Simulation summary

formula; case; theory; remark; E_el(doublet) − E_el(quartet) [eV]
gaseous RhFCl; name: chlorofluororhodium; ωB97M-V//ωB97X-D3(BJ); the doublet is spin-contaminated, so the true gap may differ much; 0.48
gaseous MoO(NH2); name: amidooxomolybdenum; ωB97M-V//ωB97X-D3(BJ); the doublet is spin-contaminated, so the true gap may differ much; 0.50
gaseous Nb(NEt2)3⁻; quartet, anion of: tris(diethylamido)niobium; r2SCAN-D4//ωB97X-D3(BJ); -; 0.20
gaseous RhF2Cl⁺; quartet, cation of: chlorodifluororhodium; B2GP-PLYP-D3(BJ)//ωB97X-D3(BJ); the doublet is spin-contaminated, so the true gap may differ much; 0.38
gaseous TaMe⁻; quartet, anion of: methyltantalum; PBE0-D3(BJ)//ωB97X-D3(BJ); the doublet is spin-contaminated, so the true gap may differ much; 0.51
gaseous NbH2; name: niobium dihydride; B2GP-PLYP-D3(BJ)//ωB97X-D3(BJ); the doublet is spin-contaminated, so the true gap may differ much; 0.47
gaseous Co(NH2)(chd)⁺; quartet, cation of: amido(1,3-cyclohexadiene)cobalt; B2GP-PLYP-D3(BJ)//ωB97X-D3(BJ); "the doublet is spin-contaminated, so the true gap may differ much; a ground state's spin is unsure"; -0.24
gaseous Nb(OH)2; name: dihydroxoniobium; PBE0-D3(BJ)//ωB97X-D3(BJ); the doublet is spin-contaminated, so the true gap may differ much; 0.58